Calculated properties

Zr(NMe2)4 adsorbed on fluorinated monoclinic HfO2(001), with 7.6 bridging F per nm² (molecularly adsorbed at 0.95 per nm²) was studied in r²SCAN+rVV10 (remark: one of several forms of this termination; the surface is metastable, as it has a lower form), where its shortest bond from adsorbate Zr to surface F equals 2.32 Å, its shortest bond from adsorbate N to surface Hf equals 2.23 Å, its shortest bond from adsorbate Zr to surface O equals 2.21 Å, its largest change in Zr-N bond length on adsorption equals 0.361 Å, its largest change in C-N bond length on adsorption equals 0.043 Å and its largest change in C-H bond length on adsorption equals -0.013 Å.
ZrCl4 adsorption on Si(100)-2×1 with a single F on each atom of every dimer (molecularly adsorbed at 0.85 per nm²) was studied in r²SCAN+rVV10 (remark: at best metastable, as a reacted form is lower in r2SCAN+rVV10), where its shortest bond from adsorbate Zr to surface F equals 2.65 Å and its largest change in Zr-Cl bond length on adsorption equals 0.042 Å.